Simulation summary

Calculations on Mo(110) on Zr-ended SrZrO3(101) (orthorhombic perovskite structure) with r²SCAN+rVV10 with HSE06 band edges yield a Schottky barrier to the conduction band of 1.56 eV.
With r²SCAN+rVV10 with HSE06 band edges, we obtain for Ru(0001) on YF3(111) (β-YF3 structure) a Schottky barrier to the conduction band of 4.14 eV.
Calculations on hexagonal InGaO3 (0001) covered by cubic Mo3Si (111) with r²SCAN+rVV10 with HSE06 band edges (remark: this method failed a lab check: a barrier's change between two metals on one substrate) yield a Schottky barrier to the conduction band of 0.20 eV and a Schottky barrier to the valence band of 3.09 eV.
With r²SCAN+rVV10 with HSE06 band edges, we obtain for monoclinic HfS3 (001) covered by orthorhombic Zr3AlN (021) (remark: this method failed a lab check: a barrier's change between two metals on one substrate) a Schottky barrier to the conduction band of 0.01 eV and a Schottky barrier to the valence band of 1.93 eV.
Calculations on a film of PdH on c-BN (110) with r²SCAN with HSE06 band edges (remark: this method failed its lab check) yield a Schottky barrier to the conduction band of 4.11 eV and a Schottky barrier to the valence band of 1.68 eV.
With r²SCAN+rVV10 with HSE06 band edges, we obtain for I41/amd Sn(110) on P4/nmm LaOBr(001) (remark: this method failed a lab check: a barrier's change between two metals on one substrate) a Schottky barrier to the conduction band of 2.01 eV and a Schottky barrier to the valence band of 3.01 eV.
With r²SCAN+rVV10 with HSE06 band edges, we obtain for the TiN (001)–B-type pentoxide-type Ta2O5 (100) interface a Schottky barrier to the conduction band of 0.43 eV.
With r²SCAN+rVV10 with HSE06 band edges, we obtain for Im-3m Mo(110) on P63/mmc InSe(0001) (remark: this method failed a lab check: a barrier's change between two metals on one substrate) a Schottky barrier to the conduction band of 0.73 eV and a Schottky barrier to the valence band of 0.39 eV.
Calculations on BNbO4 deposited on Si with r²SCAN with hybrid band edges (remark: a learned potential made the glass; this method failed its lab check) yield a conduction band offset (BNbO4 relative to Si) of 0.544 eV and a valence band offset (barrier for holes) of 4.355 eV.
Calculations on monoclinic Y2GeO5 (20-1) covered by C15 HfMo2 (111) with r²SCAN+rVV10 with HSE06 band edges (remark: this method failed a lab check: a barrier's change between two metals on one substrate) yield a Schottky barrier to the conduction band of 1.49 eV and a Schottky barrier to the valence band of 4.37 eV.
Calculations on the Al (111)–Li-ended γ-LiAlO2-type LiAlO2 (101) interface with r²SCAN+rVV10 with HSE06 band edges yield a Schottky barrier to the conduction band of 2.52 eV.
With r²SCAN+rVV10 with HSE06 band edges, we obtain for zinc-blende ZnTe (110) covered by orthorhombic PtSi (100) (remark: this method failed a lab check: a barrier's change between two metals on one substrate) a Schottky barrier to the conduction band of 1.34 eV and a Schottky barrier to the valence band of 0.70 eV.
Calculations on a film of Ti3Pd5 on Ge (001) with r²SCAN with HSE06 band edges (remark: this method failed its lab check) yield a Schottky barrier to the conduction band of 0.58 eV and a Schottky barrier to the valence band of 0.07 eV.
With r²SCAN with HSE06 band edges, we obtain for a film of C49-TiSi2 on AlGaSb2 (001) (remark: this method failed a lab check: a barrier's change between two contacts on one III–V crystal; this method failed a lab check: a barrier's change between two nitrides or other such compounds on Si or Ge) a Schottky barrier to the conduction band of 0.45 eV and a Schottky barrier to the valence band of 0.40 eV.
With r²SCAN with HSE06 band edges, we obtain for a film of VPt3 on ZnO (10-10) (remark: this method failed its lab check) a Schottky barrier to the conduction band of -0.24 eV and a Schottky barrier to the valence band of 2.74 eV.
Calculations on cubic RbGeI3 (110) covered by bcc Cr (110) with r²SCAN+rVV10 with HSE06 band edges (remark: this method failed a lab check: a barrier's change between two metals on one substrate) yield a Schottky barrier to the conduction band of 0.82 eV and a Schottky barrier to the valence band of -0.46 eV.